Simulation summary

| Formula | Space group | observed | Method | Remark | E$_{form}$ [eV per atom] |
|---|---|---|---|---|---|
| SnNb$_{2}$ | Cmmm | - | r2SCAN | - | -0.13 |
| RhNiY | P$\bar{6}$m2 | - | BEEF-vdW | - | -0.55 |
| Ga$_{3}$Sc$_{4}$N$_{7}$ | R$\bar{3}$m | - | HSE06 | doubtful: it includes the strain energy of another functional's geometry | -1.20 |
| InSbSe3 | Cmc21 | - | MACE-MPA-0+D3(BJ) (machine-learned potential) | - | -0.41 |
| AlIn$_{2}$Hf | I$\bar{4}$m2 | - | PET-OMat-S (machine-learned potential) | - | -0.12 |
| SbGaF$_{6}$ | R$\bar{3}$ | - | RPA@r2SCAN | - | -2.49 |
| Cs2NaP | P63/mmc | - | PBEsol | - | -0.26 |
| GaCdBa | P6$_{3}$/mmc | - | PET-OMAD-S (machine-learned potential) | - | -0.34 |
| PdIrYLa | F$\bar{4}$3m | - | HSE06 | doubtful: it includes the strain energy of another functional's geometry | -0.88 |
| Ca$_{3}$SiF$_{2}$ | Cmcm | - | PBEsol | - | -2.15 |
| Mg2Zn3S4Se | R3m | - | PBEsol | - | -1.02 |
| Y2GeBrCl | C2/m | - | r2SCAN+D3(BJ) | - | -1.90 |
| SnPbO$_{3}$ | R$\bar{3}$c | - | LDA | doubtful: it includes the strain energy of another functional's geometry | -1.80 |
| TaAu$_{3}$Te$_{4}$ | P$\bar{4}$3m | - | PBEsol | doubtful: two programs disagree under PBEsol | -0.18 |
| Ni$_{2}$MoP$_{2}$ | P$\bar{3}$m1 | - | MACE-MPA-0 (machine-learned potential) | - | -0.45 |
| In5GaP5As | P3m1 | - | LDA | doubtful: it includes the strain energy of another functional's geometry | -0.21 |
| CuAgAl2S2Se2 | P1 | - | MACE-MPA-0 (machine-learned potential) | - | -0.69 |
| Cd3MgSe3Te | P3m1 | - | r2SCAN | - | -0.84 |
| GaZnScHf | F$\bar{4}$3m | - | RPA@r2SCAN | - | -0.37 |
| Pb$_{3}$Lu$_{6}$O$_{2}$ | I4/mmm | - | r2SCAN | - | -1.49 |
| Li3TaO4 | C2/m | - | PBEsol | - | -2.50 |
| Ti$_{4}$C$_{2}$SbP | P$\bar{6}$m2 | - | r2SCAN | - | -0.99 |
| InTi$_{2}$N | R3m | - | HSE06 | doubtful: it includes the strain energy of another functional's geometry | -1.14 |
| AgRbF$_{2}$ | R$\bar{3}$m | - | r2SCAN+D4 | doubtful: it includes the strain energy of another functional's geometry | -1.95 |
| GaW$_{2}$C | R3m | - | OFR2 | - | 0.07 |
| VMnFeSn | F-43m | - | SCAN | doubtful: a missing or small moment may come from starting with too little spin, or none | 0.04 |
| Lu$_{2}$BaS$_{4}$ | Fd$\bar{3}$m | - | HSE06 | - | -2.21 |
| ZnTe | I4/m | ZnTe (zincblende, F-43m): formation enthalpy = -120.5 kJ/mol, or -0.6244 eV/atom (298 K) | WC | doubtful: it includes the strain energy of another functional's geometry | -0.27 |
| LuTaO4 | Cmc21 | - | r2SCAN+rVV10 | doubtful: it includes the strain energy of another functional's geometry | -3.46 |
| CdCaNH | P6$_{3}$mc | - | PBEsol+D3(BJ)-ATM | - | -0.44 |
| Al$_{3}$In$_{4}$Sb$_{4}$As$_{3}$ | R3m | - | HSE06 | doubtful: it includes the strain energy of another functional's geometry | -0.29 |
| MgBa$_{2}$S$_{2}$BrCl | I4mm | - | SevenNet-0 (machine-learned potential) | - | -2.05 |